Task: estimate the DFT (r2SCAN) result for a defect pair of an interstitial H atom and a missing Te atom in cadmium(II) telluride (defect charge of -1) (remark: the vacancy's electrons may be shared out unevenly).
Answer: average Bader charge of 4 Te atoms 5.2 Å from the defect center -0.61 e and average Bader charge of 2 Cd atoms 6.2 Å from the defect center 0.58 e